Q: What does r2SCAN+rVV10 give for PtGe(001) deposited on KLaO2(10-14)?
A: The shortest interfacial contact distance is 1.82 angstrom and the interface dipole Δ is 2.91 eV.

Q: What does r2SCAN+rVV10 give for Fm-3m NbN(100) on P21/c Ba2TiO4(001)?
A: The shortest interfacial contact distance is 2.18 angstrom and the interface dipole Δ is 1.57 eV.

Task: estimate the r2SCAN+rVV10 result for RuO2(110) deposited on SrTiO3(100), fit 2.
Answer: shortest interfacial contact distance 1.87 angstrom and interface dipole Δ 0.199 eV

Q: What does r2SCAN+rVV10 give for Fm-3m Au(111) on Cmc21 Cs2S3(110)?
A: The shortest interfacial contact distance is 2.45 angstrom and the interface dipole Δ is 2.20 eV.

Task: estimate the r2SCAN+rVV10 result for Fm-3m LaBi(100) on R3m Ga3PO7(11-20).
Answer: shortest interfacial contact distance 2.28 angstrom

Q: What does r2SCAN+rVV10 give for TiSi2(111) [Fddd] deposited on BaTe2(100)?
A: The shortest interfacial contact distance is 2.58 angstrom and the interface dipole Δ is 0.288 eV.

Q: What does r2SCAN+rVV10 give for V2AlC(0001) deposited on MgGeAs2(001)?
A: The shortest interfacial contact distance is 2.39 angstrom and the interface dipole Δ is -0.151 eV.

Q: What does r2SCAN+rVV10 give for P21/m ZrTe3(001) on Ia-3d Y3Al5O12(100)?
A: The shortest interfacial contact distance is 2.00 angstrom and the interface dipole Δ is 0.294 eV.

Task: estimate the r2SCAN+rVV10 result for Fd-3m LaRh2(111) on Fm-3m Li2S(111).
Answer: shortest interfacial contact distance 2.37 angstrom and interface dipole Δ 1.44 eV

Q: What does r2SCAN+rVV10 give for Fd-3m YRh2(100) on R-3m Bi2GeTe4(0001)?
A: The shortest interfacial contact distance is 2.58 angstrom and the interface dipole Δ is -1.10 eV.

Task: estimate the r2SCAN+rVV10 result for P-6m2 WC(10-10) on R-3m KYS2(0001).
Answer: shortest interfacial contact distance 2.96 angstrom and interface dipole Δ 3.29 eV

Q: What does r2SCAN+rVV10 give for fcc Co(110) deposited on hexagonal MoTe2(0001)?
A: The shortest interfacial contact distance is 2.45 angstrom and the interface dipole Δ is 0.249 eV.

Q: What does r2SCAN+rVV10 give for TbAs(100) deposited on BaSrTi2O6(110) [perovskite (100)]?
A: The shortest interfacial contact distance is 2.41 angstrom and the interface dipole Δ is -0.207 eV.

Q: What does r2SCAN+rVV10 give for hexagonal NbN(10-10) deposited on PbSe(100)?
A: The shortest interfacial contact distance is 2.85 angstrom and the interface dipole Δ is 1.04 eV.

Q: What does r2SCAN+rVV10 give for Pd(100) deposited on MgGeAs2(110)?
A: The shortest interfacial contact distance is 2.39 angstrom and the interface dipole Δ is 0.645 eV.

Q: What does r2SCAN+rVV10 give for Pa(110) deposited on PtS2(0001)?
A: The shortest interfacial contact distance is 2.71 angstrom and the interface dipole Δ is -1.57 eV.